Simulation summary

With r2SCAN, we obtain for Ba3Pd2Au2Ge4 (space group Immm, #71) a volume of 25 Å³/atom.
Calculations on Sr3Zn3Al (space group C2/m) with r2SCAN yield a volume of 28 Å³/atom.
Calculations on (NH4)(N3O4) (space group P21/c, #14) with r²SCAN+rVV10 yield a volume of 9 Å³/atom.
With r2SCAN, we obtain for YbPdF4 (space group I4/mcm) a volume of 14 Å³/atom.
With r2SCAN, we obtain for La3Pd4Ga2 (space group C2/m, #12) a volume of 22 Å³/atom.
Calculations on RaCa2Y6O12 (space group P-6, #174) with r2SCAN yield a volume of 15 Å³/atom.
Calculations on Rb2Cr2UO10 (space group P-1, #2) with r2SCAN yield a volume of 18 Å³/atom.
Calculations on Ra2TeS (space group R-3m) with r²SCAN+rVV10 yield a volume of 41 Å³/atom.
Calculations on Nb2FeIr5 (space group Amm2, #38) with r2SCAN yield a volume of 15 Å³/atom.
Calculations on Mo2NCl8 (space group P2/c, #13) with r²SCAN+U+rVV10 yield a volume of 25 Å³/atom.
Calculations on Hf2Fe2Al (space group Cmmm, #65) with r2SCAN yield a volume of 17 Å³/atom.
With r2SCAN, we obtain for CsTlCeF6 (space group P312, #149) a volume of 25 Å³/atom.
Calculations on Au3InBiSb (space group P21/m, #11) with r2SCAN yield a volume of 24 Å³/atom.
Calculations on Y2CuZn16 (space group R3m, #160) with r2SCAN yield a volume of 15 Å³/atom.
Calculations on TiSiTe6 (space group C2/m, #12) with r²SCAN+rVV10 yield a volume of 29 Å³/atom.
Calculations on Li2CeThTe4 (space group P2/m) with r²SCAN+rVV10 yield a volume of 30 Å³/atom.